Task: estimate the r2SCAN+rVV10 result for HfCp(NMe2)3 adsorbed on amorphous SiO2 with 2.1 OSiMe3 and 2.1 OH per nm² (molecularly adsorbed at 0.69 per nm²) (remark: one small patch, and a learned potential made the glass; the surface is metastable, as it has a lower form).
Answer: shortest adsorbate-surface H(ads)···O(surf) contact (non-bonded) 2.32 Å, largest change in Hf–C bond distance upon adsorption 0.041 Å, largest change in Hf–N bond distance upon adsorption 0.012 Å and largest change in C–H bond distance upon adsorption -0.011 Å

Task: estimate the r2SCAN+rVV10 result for MnCp2 adsorbed on hydroxylated α-Al2O3(0001), with 15.3 bridging OH per nm² (molecularly adsorbed at 0.73 per nm²).
Answer: shortest adsorbate-surface H(ads)···O(surf) contact (non-bonded) 2.32 Å and largest change in Mn–C bond distance upon adsorption 0.095 Å